| crystal | space group | system | method | remark | result |
|---|---|---|---|---|---|
| Ir(111) surface with a (2×2) overlayer of O in fcc hollows at 0.25 ML coverage | - | band of the bend of CH bonded to two C and Pt (mixed with the C-C stretch of CH bonded to two C and Pt; the highest in wavenumber of 6 such; one mode per cell) at the reacting site after the step Pt(MeCp)Me3 → C9H15Pt* + H* (Pt(MeCp)Me3 dissociates at a C-H bond of the ring's methyl), 1.0 nm² cell | DFT (PBEsol) | such values missed their lab check in r2SCAN+rVV10; the product may have lower forms | harmonic wavenumber 1337 cm-1 |
| dissociation of adsorbed CH2CHCHCO into adsorbed CH2CCHCO and H on the Al/Ru-terminated RuAl(110) surface | - | - | r²SCAN+rVV10//rev-vdW-DF2 | not checked against measurements; the slab's lower magnetic state isn't used | reaction energy (each species adsorbed separately) -0.14 eV |
| dehydrated amorphous SiO2 with strained, exposed Si sites and 1.4 free OH/nm² | - | C atom (bonded to 2 H, N and C) of intact adsorbed (3-aminopropyl)triethoxysilane, coverage 0.69 per nm² | r²SCAN on r²SCAN+rVV10 geometries | one small patch, and a learned potential made the glass; the surface is metastable, as it has a lower form | Bader charge of C (ground state) 0.29 e; Bader charge of C (with the core hole, counting its charge) -0.75 e; adsorbate's gain of Bader electrons with the core hole (which overstates the charge transfer) 0.11 |
| (001) face of bare monoclinic ZrO2 | - | ordered monolayer of the phosphonic acid C6H7O3P (R-PO(OH)2 → RPO3H* + H*, R = phenyl, H* on a surface anion), 3.73 molecules per nm², 1 per cell | optB88-vdW on rev-vdW-DF2 geometries | not checked against measurements; the surface may rebuild to a lower form; includes a rearrangement of the surface | reaction energy per molecule (from the uncoated surface and the gas, negative if favourable) -3.77 eV |
| orthorhombic Mo2C | Pbcn, orthorhombic | substitutional Sb on the Mo site | DFT (r2SCAN) | - | Bader charge of Sb 0.50 e; magnetic moment of Sb 0 μB; relaxation volume 5.1 Å³; shortest Sb-C distance 2.28 Å; shortest Sb-Mo distance 2.78 Å |
| bare Ti(0001) slab | - | surface Ti atom (bonded to 9 Ti, and to O, F and C of the adsorbate; level with the adsorbate-free surface's top heavy atom) beside reacted hexafluoroacetylacetone (enol) (split into C5HF4O2 (on Ti), 2 × F (on Ti) and H (on Ti)), coverage 0.84 per nm² | r²SCAN on r²SCAN+rVV10 geometries | other products may be lower | Bader charge of Ti (ground state) 0.38 e; Bader charge of Ti (with the core hole, counting its charge) -0.19 e |
| Mg at the (11-22)[1-100] symmetric tilt grain boundary in hcp Ru | - | substituting for Ru 1.2 Å from the boundary plane, one solute atom per 0.95 nm² | DFT (r2SCAN) | this method missed its lab check | segregation energy from a substitutional site in bulk Ru (negative if bound) -0.21 eV |
| adsorbed SiH3Cl on Sc–Si-terminated ScSi(010) (lattice constants ordered c < a < b) | - | - | detailed balance with unit sticking on rev-vdW-DF2 | this method missed its lab check on binding energies; some starts fell apart, so it may be short-lived | log10 of the desorption rate constant in s⁻¹ (200 °C) 2.7; log10 of the desorption rate constant in s⁻¹ (300 °C) 5.1; log10 of the desorption rate constant in s⁻¹ (400 °C) 6.7 |
| A-type La2O3 | - | substitutional C on the O site, net spin 2 μB at charge 0 and 1 μB at charge -1 | hybrid DFT (HSE06) | the carrier changes its orbital on the way; the host also self-traps holes; such barriers missed their lab check, and real ones can be far lower | Marcus capture barrier (hole capture at charge -1) 1.71 eV |
| surface reaction Hf(NH2)Cl* + H* ⟶ Hf(NH2)* + HCl* on the Hf/N-terminated HfN(100) slab | - | - | harmonic transition-state theory on rev-vdW-DF2 | this method missed its lab check on barriers; the saddle is only one stage's, and another may be higher; freeing the products takes more than this barrier; DFT didn't follow the whole path; a reactant or product has no intact minimum | log10 of the forward rate constant in s⁻¹ (200 °C, per site at unit coverages) -25.8; log10 of the forward rate constant in s⁻¹ (300 °C, per site at unit coverages) -18.9; log10 of the forward rate constant in s⁻¹ (400 °C, per site at unit coverages) -14.0 |
| HNMe2 adsorbed on hydroxylated α-Al2O3(0001), with 5.1 terminal OH and 5.1 bridging OH per nm² | - | coverage 0.73 per nm², reacted: C2H8N (with H from the surface, unbound) | rev-vdW-DF2//r²SCAN+rVV10 | not checked against measurements; other products may be lower | reactive adsorption energy from the gas (negative if exothermic) -1.90 eV |
| Al2O3/GaN(0001) | - | interstitial H (charge +1; 5.3 Å into the amorphous Al2O3 from the interface at the N face (000-1) of GaN; nearest its centre are H at 0.0 Å, O at 1.0 Å and O at 1.7 Å) in a stack | PBEsol on HSE06 geometries | atoms' shifts narrowly missed their lab check; one small model of the interface; the glass has partly ordered; includes a wider rearrangement of the stack | initial-state O 1s binding-energy shift caused by the defect (one atom 3.2 Å from the defect's centre) 0.08 eV; initial-state O 1s binding-energy shift caused by the defect (one atom 3.3 Å from the defect's centre, the lower in value of 2 sorts there) 0.25 eV; initial-state O 1s binding-energy shift caused by the defect (one atom 3.3 Å from the defect's centre, the higher in value of 2 sorts there) 0.35 eV; initial-state Al 2p binding-energy shift caused by the defect (one atom 3.4 Å from the defect's centre) 0.22 eV |
| CHOH adsorbed on Mo(110) precovered with 2.9 (CH3)3CN per nm² | - | 1.75 nm² cell | RPBE//rev-vdW-DF2 | the same calculation in rev-vdW-DF2 missed its lab check on clean surfaces; an adsorbed state may be short-lived; the clean surface's cell may differ in width | change in adsorption energy from the clean surface (positive if weaker) 0.45 eV |
| Si2N2O | Cmc21 | B on Si's site, charge +1, C1 symmetry, local vibrational mode: the 2nd highest of 3, mostly of atoms other than the defect's B, in a phonon gap | DFT (r2SCAN) | its lab check passed, but had no case like this | isotope shift of the harmonic wavenumber (¹⁰B in place of ¹¹B at the defect's B) 4.4 cm-1 |
| cubic Cu2O | Pn-3m, cubic | substitutional Rh on the Cu site, with the pure elements as reservoirs | r²SCAN with HSE06 band edges | not checked against measurements | formation energy with Fermi level in mid gap 1.22 eV; most stable charge with Fermi level in mid gap 0.00 e |
| a-InGaO (In:Ga = 1:5) | - | O atom (bonded to 3 Ga; 3.84 Å from the defect) at an O vacancy (charge 0; the missing O was bonded to 1 In and 2 Ga; nearest metals Ga at 1.5 Å, In at 1.8 Å, Ga at 2.3 Å, Ga at 3.2 Å and Ga at 3.4 Å) | DFT (r2SCAN) | not checked against measurements; a learned potential made the glass; with the core hole its sign may differ | initial-state O 1s binding-energy shift (relative to its element's mean in the defect-free film) 0.91 eV; initial-state O 1s binding-energy shift (relative to the same atom without the defect) 0.20 eV |
| 4H-SiC | - | substitutional Ta on the C site, 4H polytype, quasi-cubic (k) C site, charge +3, Ta relaxed off the site, like an interstitial beside a vacancy, no free-carrier scattering, 1e20 defects/cm³ | r²SCAN + T-matrix and Boltzmann transport | this method missed its lab check on dopants that give free carriers; the defect's scattering is probably a little low | mean phonon-defect scattering rate (2 THz) 5.2 ns⁻¹; mean phonon-defect scattering rate (3 THz) 120 ns⁻¹; mean phonon-defect scattering rate (4 THz) 610 ns⁻¹; mean phonon-defect scattering rate (6 THz) 320 ns⁻¹; mean phonon-defect scattering rate (8 THz) 220 ns⁻¹; mean phonon-defect scattering rate (12 THz) 230 ns⁻¹ |
| H at an interstitial site in amorphous In-Sn-Zn oxide (In:Sn:Zn = 1:1:1 at. ratio) | - | 150-atom sample no. 1 | hybrid DFT (HSE06) | a learned potential made the glass; the activation energy is too high, to judge by measurements on In-Ga-Zn oxides | long-range migration barrier from the deepest site (charge +1) 1.64 eV |
| reaction Sc(Me-amd)Cp2* → Sc(cyclo[CCHCHCHCH])(Me-amd)(Cp)* + H* on Al/Sc-terminated Al3Sc(111) precovered with 15.3 Al per nm² | - | 2.03 nm² cell, Me-amd: N,N'-dimethylacetamidinate | rev-vdW-DF2 | this method missed its lab check on clean surfaces' barriers; the surface itself rearranges; the layer rearranges into a higher form than its reference, and a lower one may exist; the barrier may be too low, as DFT didn't follow the whole path; only an estimate, as no saddle converged | activation barrier from the adsorbed reactant 0.73 eV; energy of the transition state relative to the gas-phase reactant -0.24 eV |
| B4 ZnO | - | complex of substitutional Ag on the Zn site and a vacant Zn site, charge 0, spin 1/2, about Cs symmetry, nucleus: Zn with 4 O at 1.96 to 1.98 Å, 4.39 Å from the atom with the most spin, mean of 2 alike | PBEsol on HSE06 geometries | not a gapped ground state in this method; the isotropic part lacks core polarization | isotropic ⁶⁷Zn hyperfine coupling a -2.39 MHz; axial ⁶⁷Zn hyperfine coupling b (A∥ = a + 2b) 0.40 MHz |
| beta-Ga2O3 | - | substitutional Zn on the Ga site, on the Ga site with 4 O neighbours at a mean 1.84 Å, net spin 2 μB at charge +1 and 1 μB at charge 0, in a metastable form at charge 0 | HISS | such values missed their lab check | vertical emission energy if radiative (electron capture at charge +1) 2.66 eV |
| cubic AlIr | Pm-3m, cubic | substitutional Ru on the Al site | PBEsol on r²SCAN geometries | not checked against measurements | solution energy (against bulk Ru and bulk Al) 3.75 eV |
| Nb at an Ni site in a-Ni55W45 | - | mean over sites | DFT (r2SCAN) | not checked against measurements; a learned potential made the glass; only 2 sites gave a value; sites were chosen for an easy hop of the host's atom | binding energy to a neighbouring Ni vacancy (positive if they attract) 0.19 eV |
| Co(CO)3(NO)(a) → Co(CO)3(a) + NO(a) on Si-terminated CoSi2(111) with 2.7 adsorbed N(CH3)2 per nm² | - | 1.12 nm² cell | harmonic transition-state theory on optB88-vdW//rev-vdW-DF2 | the same calculation in rev-vdW-DF2 missed its lab check on clean surfaces' barriers; DFT didn't follow the whole path; may be too fast, as any rise to the separated fragments isn't counted | log10 of the forward rate constant in s⁻¹ (200 °C) 9.6; log10 of the forward rate constant in s⁻¹ (300 °C) 9.9; log10 of the forward rate constant in s⁻¹ (400 °C) 10.1 |
| reaction Rh(hfac)(CO)2* → Rh(CO)2* + hfac* on Rh(111) precovered with 7.6 O per nm² | - | 1.57 nm² cell, hfac: hexafluoroacetylacetonate | harmonic transition-state theory on rev-vdW-DF2 | this method missed its lab check on clean surfaces' barriers; the layer rearranges into a higher form than its reference, and a lower one may exist; the layer has a lower arrangement that the search missed; the barrier may be too high, as the path starts above the reactants' lowest state; the search may have missed a lower arrangement of the layer; may be too fast, as any rise to the separated fragments isn't counted | log10 of the forward rate constant in s⁻¹ (200 °C) -13.8; log10 of the forward rate constant in s⁻¹ (300 °C) -9.1; log10 of the forward rate constant in s⁻¹ (400 °C) -5.8 |
| cubic AlNi | Pm-3m, cubic | freestanding nanowire (growth direction [100], diameter 2.33 nm), 104 atoms per repeat, as Al52Ni52, 300 K, current along the wire | DFT (r2SCAN) | not checked against measurements | ballistic conductance (Fermi level shifted by -0.2 eV) 43.6 G₀; ballistic conductance (Fermi level shifted by -0.1 eV) 43.1 G₀; ballistic conductance (Fermi level shifted by +0.1 eV) 41.1 G₀; ballistic conductance (Fermi level shifted by +0.2 eV) 41.8 G₀ |
| phosphosilicate glass with one P to eight Si (modelled as Si32P4O74) | - | reaction Si-O + CH3OH → Si-OCH3 + H-O of one molecule with one Si-O bond, at one 1.63 Å bond picked for a low transition state, with the attacked Si bonded to 4 O, and the leaving O to 1 P and 1 Si at an angle of 155° to the bond, in the product | r²SCAN+rVV10 | the glass is a bond-switching model | Bader charge of the attacked Si 3.25 e; Bader charge of the leaving O -1.46 e; Bader charge of the molecule's O -1.38 e; Bader charge of the transferred H 0.68 e |
| clean Pd(111) surface after uptake of 3.8 O atoms/nm² | - | reaction O(g) → O(surface), 0.79 nm² cell | r²SCAN+rVV10 | this method missed its lab check; its electronic state is in doubt; r2SCAN+rVV10's magnetism here may be an artefact | mean reaction energy (from zero up to this coverage) -4.22 eV |
| substrate-free Hf0.5Zr0.5O2 film with a thickness of 6 cation layers, cut parallel to the (111) plane of the polar Pca21 crystal | - | polar axis c, Hf and Zr in alternate planes, 1×2 cell, with 2 × (OH⁻ added on the positive face and H⁺ added on the negative face), doped with 1 Si for Hf per 91 Å² cell, dopants in the outermost cation layer at the polarization's positive face | r²SCAN+rVV10 | not checked against measurements; includes a lasting rearrangement of the host | mean change on doping in the bond vectors of cation layer 1 (counted from the polarization's positive face) 0.68 Å; mean change on doping in the bond vectors of cation layer 2 (counted from the polarization's positive face) 0.17 Å; mean change on doping in the bond vectors of cation layer 3 (counted from the polarization's positive face) 0.05 Å; mean change on doping in the bond vectors of cation layer 4 (counted from the polarization's positive face) 0.02 Å; mean change on doping in the bond vectors of cation layer 5 (counted from the polarization's positive face) 0.01 Å; mean change on doping in the bond vectors of cation layer 6 (counted from the polarization's positive face) 0.00 Å |
| a-InZnO (In:Zn = 1:2) | - | O atom (bonded to 1 In and 2 Zn; 3.57 Å from the defect) at an O vacancy (charge 0; the missing O was bonded to 2 In and 2 Zn; nearest metals In at 1.8 Å, Zn at 1.8 Å, Zn at 2.5 Å, In at 2.7 Å and Zn at 3.1 Å) | DFT (r2SCAN) | such values missed their lab check; a learned potential made the glass | quadrupole coupling C_Q of ¹⁷O 3.13 MHz; field-gradient asymmetry η 0.34 |
| β-Si3N4(0001) functionalized with NH2 at 6.0/nm² and NH at 6.0/nm² | - | band of the rock of CH3 bonded to Si (mixed with the antisymmetric Si-C stretch of CH3 bonded to Si; the 3rd highest in wavenumber of 3 such; one mode per cell) at the reacting site after the step N-H* + SiMe3Cl → N-SiMe2Cl* + CH4, 1.5 nm² cell | DFT (PBEsol) | not checked against measurements; the product may have lower forms | infrared intensity (per cell, field normal to the surface) 0.1 km/mol |
| F⁻ attack on a SiF3-N(CH3)SiH3 cluster representing SiCN with Si–N bond rupture in aqueous medium | - | 3 further explicit waters, etchant at 1 mol/L, associative path | PBE0-D3(BJ)/SMD//B3LYP-D4 | this method missed its lab check; ωB97M-V's Si-N barriers are far below those from measured etch rates | Gibbs energy barrier at 25 °C (largest rise from the reactants or any minimum reached first) 38.4 kJ/mol; log10 of the Eyring rate per bond in s⁻¹ (25 °C, 1 mol/L of etchant) 6.1 |